Computed values

Calculations on Ba₃Se₂Te (#164) with PET-OMAD-S (machine-learned potential) yield a ΔH_f of -1.93 eV atom⁻¹.
With PET-MAD-S 1.6 (machine-learned potential), we obtain for tricesium hexafluoroscandate (Cs₃ScF₆) (#87) a Hill shear modulus of 6.83 GPa, a VRH Young's modulus of 19.18 GPa, an elastic constant C11 of 43.94 GPa, an elastic constant C12 of 26.70 GPa, an elastic constant C13 of 22.80 GPa and an elastic constant C33 of 73.66 GPa.
With hybrid DFT (HSE06), we obtain for Au₂SiSe₃ (#9) (remark: without LO-TO splitting) an ω_max(Γ) of 461 cm⁻¹.
With rVV10, we obtain for VN₂S₆ (#146) ((0001) in-plane biaxial strain of +2.25%) a lowest zone-center optical phonon frequency (negative if imaginary) of 111.6 cm⁻¹.
With DFT (r2SCAN), we obtain for BeCu₂SnSe₃S (#1) a calculated energy gap of 0.56 eV.
With DFT (PBEsol), we obtain for V5Mo2 (R-3m) (on the lattice of Nb5Mo2) a DOS within ~0.2 eV of E_F of 1.520 states/eV per atom.
Calculations on lithium hexahydridoplatinate(IV) (Li₂PtH₆) (#225) with mTASK yield a calculated energy gap of 5.24 eV.
Calculations on ordered BiSeI₀.₂₅Br₀.₅Cl₀.₂₅ (#8) with HSE06+D3(BJ) yield a V/N of 30.8 Å³ per atom.
Calculations on MgTiRu₂ (#123) with hybrid DFT (HSE06) (remark: doubtful: it includes the strain energy of another functional's geometry) yield a ΔH_f of -0.46 eV atom⁻¹.
Calculations on Sn₃S₄Se₂ (#12) (-4.5% [010] uniaxial strain) with PET-MAD-S 1.6+D3(BJ) (machine-learned potential) yield a strain energy of 17.47 meV/atom and a uniaxial stress (tension positive) of -5.415 GPa.
With DFT (PBEsol), we obtain for PtPdGeSi (#31) an intrinsic resistivity at 300 K of 21.8 μΩ cm.
With PET-MAD-S 1.6 (machine-learned potential), we obtain for Zr3Rh2AuAl3 (P-62m) a V/N of 17.6 Å³ per atom.
With r²SCAN+SOC, we obtain for CsK₂TlCl₄ (#10) ((001) in-plane biaxial strain of +0.8%) a calculated energy gap of 4.21 eV.
With DFT (r2SCAN), we obtain for SrPdIn (C2/m) a crystallographic density D_x of 6.629 g cm⁻³, an average distance from each atom to its closest neighbor of 2.913 Å, a cell parameter a of 11.07 Å, a cell length b of 4.558 Å, a lattice parameter c of 7.640 Å and a conventional unit cell angle β of 126.6 deg.
With PET-OMat-S (machine-learned potential), we obtain for Rb₅AuI₄ (#139) ((001) in-plane biaxial strain of +0.5%) a V/N of 51.8 Å³ per atom.
With r²SCAN+D3(BJ), we obtain for ordered YInSe₂.₅S₀.₅ (#8) (-3% [001] uniaxial strain) a maximum distance from Se to its first-shell neighbors of 2.763 Å and an average strain perpendicular to the loading direction of 1.009 %.